DFT results

Crystal; Case; Method; Remark; Initial-state O 1s binding-energy shift (relative to its element's mean in the defect-free film) [eV]; Initial-state O 1s binding-energy shift (relative to the same atom without the defect) [eV]
InGaZnO₄ in a low-density amorphous state at 5.53 g/cm³; "O atom (bonded to 1 In, 1 Ga and 1 Zn; 2.84 Å from the defect) at interstitial H (charge -1; as H on metal; nearest metals Zn at 1.6 Å, Zn at 1.7 Å, In at 3.2 Å, In at 3.4 Å and Zn at 3.4 Å)"; r2SCAN; "not checked against measurements; a learned potential made the glass; usually not the lowest form at this charge; without the cell's charged background, about 0.2 eV higher per unit of positive charge; with the core hole its sign may differ"; -0.23; -0.02